Nb2V2N5 (space group I41/a) | r²SCAN | magnetization M: 0.0 Bohr magnetons per atom
SnTaN<sub>2</sub> (tin tantalum nitride) (space group #194) | r²SCAN (remark: the magnetic order is undecided) | magnetization M: 0.1 Bohr magnetons per atom
HgWO<sub>4</sub> (mercury tungsten oxide) (space group #15) | r2SCAN+rVV10 | magnetization M: 0.0 Bohr magnetons per atom
La<sub>2</sub>HfTe<sub>5</sub> (lanthanum hafnium telluride) (space group #62) | r2SCAN+rVV10 | magnetization M: 0.0 Bohr magnetons per atom
LiAl<sub>4</sub>Sb<sub>4</sub>Br (space group #31) | r2SCAN+rVV10 | magnetization M: 0.0 Bohr magnetons per atom
Sc<sub>2</sub>BiSe (scandium bismuth selenide) (space group #166) | r²SCAN | magnetization M: 0.0 Bohr magnetons per atom
Nb-Co-Al compound NbCoAl (space group #62) | r²SCAN | magnetization M: 0.0 Bohr magnetons per atom
Cs<sub>2</sub>La<sub>2</sub>AsS<sub>2</sub> (space group #166) | r2SCAN+rVV10 | magnetization M: 0.0 Bohr magnetons per atom
TiO<sub>2</sub> (titanium oxide) (space group #162) | r²SCAN | magnetization M: 0.0 Bohr magnetons per atom
Pt<sub>2</sub>SbTe<sub>3</sub> (space group #2) | r²SCAN | magnetization M: 0.0 Bohr magnetons per atom
As<sub>2</sub>O<sub>5</sub> (space group #92) | r2SCAN+rVV10 | magnetization M: 0.0 Bohr magnetons per atom
Ca-Pt-In compound CaPtIn<sub>4</sub> (space group #63) | r²SCAN | magnetization M: 0.0 Bohr magnetons per atom